Calculated properties

RhMgSr2O6 in R-3, no. 148; PBEsol+DMFT; calculated electronic band gap 0.00 eV
C8H12N4 in P-1, no. 2; HSE06+D3(BJ); calculated electronic band gap 4.84 eV
C5H4N2O3Te2 in P-1, no. 2, at 2 GPa; HSEsol; calculated electronic band gap 2.08 eV
CBr2Se4 in Pna21, no. 33, +1.5% uniaxial strain along [010]; DSH; calculated electronic band gap 3.00 eV